Simulation summary

1. V₂CrO₄ (#91): r2SCAN+U density 4.83 g/cm³, energy above competing phases 25 meV/atom